Simulation summary

With r²SCAN, we obtain for a triclinic SbO2(0 1 0) slab (#2) (remark: perhaps lowered by a distortion) a surface energy per unit area of 0.62 J m-2. Calculations on Co7Pd2B (Cmcm) with r²SCAN yield an E_f of 0.01 eV per atom. Calculations on Zn3AlCrN4 (P1) with r²SCAN yield an E_f of -0.51 eV per atom. With r²SCAN, we obtain for tetragonal LiCa2RhH5 (#123) a bulk modulus K of 61 GPa. Calculations on cubic MoF3 (#221) with r2SCAN+U yield a net spin moment of 0.00 μ_B/atom. Calculations on hexagonal ordered Hf0.125Ti0.875 (#187) with r²SCAN yield a net spin moment of 0.00 μ_B/atom. With r2SCAN+rVV10, we obtain for GaCrGeS5 (Cmc21) an E_f of -0.70 eV per atom. Calculations on orthorhombic Sc2Cr3Ge4 (#62) with r²SCAN yield a cell volume per atom of 16.5 Å³/atom. With r2SCAN+rVV10, we obtain for BiInO3 (P21) a net spin moment of 0.00 μ_B/atom. Calculations on orthorhombic VCoB (#62) with r²SCAN (remark: the magnetic order is undecided) yield a highest magnetic moment on any atom of 0.30 Bohr magnetons, a magnetic polarization J of 0.19 T, a Fermi-level spin polarization magnitude of 1 % and an E(lowest non-FM order) − E(FM) of 2 meV per magnetic atom. Calculations on Cu2As (P4/nmm) (no spin) with r2SCAN+rVV10 yield an E_f of 0.00 eV per atom. Calculations on rhombohedral TaMo2C2 (#166) with r²SCAN yield a bulk modulus K of 300 GPa. Calculations on monoclinic VCrGe2 (#14) with r²SCAN yield a net spin moment of 0.00 μ_B/atom. Calculations on cubic RaAc2O4 (#227) with r²SCAN yield a fully quasi-harmonic mean linear thermal expansivity at T = 300 K computed with r2SCAN of 6.8 ppm/K and a percentage of the positive CTE contribution offset by negative-Grüneisen modes at 300 K (r2SCAN) of 18 %. With r2SCAN+rVV10, we obtain for CuMgAlTe3 (Cc) a computed smallest valence-to-conduction band separation at the same k-point of 1.71 eV. With r2SCAN+U, we obtain for orthorhombic LaMoO3 (#62) a net spin moment of 0.00 μ_B/atom.